Calculated properties

According to PET-OMAD-S (machine-learned potential), AgAl in Cmmm, orthorhombic has an energy of formation of 0.08 eV per atom. At the PBEsol level, magnesium gallate in Pnma, orthorhombic shows a volume of 9.5 Å³ per atom. According to vdW-DF3-opt2, PtRh4 in I4/m, tetragonal has a lowest optical phonon at the zone centre (negative if imaginary) of 152.9 cm⁻¹. According to PBEsol, Ti7Fe4Co2 in C2/m, monoclinic (at 3 gigapascals) has a longest distance from Fe to its first shell of neighbours of 2.900 Å and a change in volume of -1.723 %.